crystal, space group, functional, result
Co5 La2 Si4, "Fmmm, #69", r2SCAN, nearest neighbours (Co–Si) 2.23 Å; nearest neighbours (La–Co) 3.19 Å
Bi1 Pd1 Sb1, "F-43m, #216", r2SCAN+rVV10, nearest neighbours (Pd–Bi) 2.89 Å; nearest neighbours (Pd–Sb) 2.89 Å
Br9 O4 Pb8 Tl1, "P4/n, #85", r2SCAN+rVV10, nearest neighbours (Pb–O) 2.27 Å; nearest neighbours (Pb–Br) 2.91 Å; nearest neighbours (Tl–Br) 3.42 Å
Mn3 S8 Ti3, "R-3m, #166", r2SCAN, nearest neighbours (Mn–S) 2.35 Å; nearest neighbours (Ti–S) 2.46 Å
LiClO₂ (lithium chlorite), "P4₂/ncm, #138", r2SCAN+rVV10, nearest neighbours (Cl–O) 1.58 Å; nearest neighbours (Li–O) 1.95 Å
Al1 Ca1 Cu1 Ni1, "R3m, #160", r2SCAN, nearest neighbours (Ni–Al) 2.42 Å; nearest neighbours (Cu–Al) 2.45 Å; nearest neighbours (Ca–Ni) 2.79 Å
Al1 Ba1 Si1, "P-6m2, #187", r2SCAN, nearest neighbours (Al–Si) 2.49 Å; nearest neighbours (Ba–Al) 3.59 Å
Pt8 Zn1, "I4/mmm, #139", r2SCAN, nearest neighbours (Pt–Pt) 2.72 Å; nearest neighbours (Pt–Zn) 2.74 Å
GeSbSe2I, C2/m, r2SCAN+rVV10, nearest neighbours (Sb–Se) 2.65 Å; nearest neighbours (Ge–Se) 2.76 Å; nearest neighbours (Ge–I) 2.93 Å
Co6 Ge6 Mg1, "P6/mmm, #191", r2SCAN, nearest neighbours (Co–Ge) 2.39 Å; nearest neighbours (Ge–Ge) 2.48 Å; nearest neighbours (Mg–Ge) 2.57 Å
Au1 Rh1 Zn1 Zr1, "I-4m2, #119", r2SCAN, nearest neighbours (Rh–Zn) 2.83 Å; nearest neighbours (Zr–Au) 2.83 Å; nearest neighbours (Zr–Rh) 2.83 Å
Cs2 O12 Pa3 Re1, "R-3m, #166", r2SCAN, nearest neighbours (Re–O) 1.87 Å; nearest neighbours (Pa–O) 2.14 Å; nearest neighbours (Cs–O) 3.37 Å
InV9S12, R-3, r2SCAN, nearest neighbours (V–S) 2.37 Å; nearest neighbours (In–S) 3.21 Å
As2 Ge2 Na1 Rb1, "P3m1, #156", r2SCAN+rVV10, nearest neighbours (Ge–As) 2.53 Å; nearest neighbours (Na–As) 3.05 Å; nearest neighbours (Rb–As) 3.41 Å
Al1 Pd4 Zn5, "C2/m, #12", r2SCAN, nearest neighbours (Pd–Al) 2.59 Å; nearest neighbours (Pd–Zn) 2.59 Å; nearest neighbours (Zn–Zn) 2.63 Å
C₁₂H₁₄CoN₄O₆, "P-1, #2", r2SCAN+rVV10, nearest neighbours (O–H) 0.98 Å; nearest neighbours (C–H) 1.08 Å; nearest neighbours (C–O) 1.24 Å; nearest neighbours (C–N) 1.33 Å; nearest neighbours (Co–N) 2.07 Å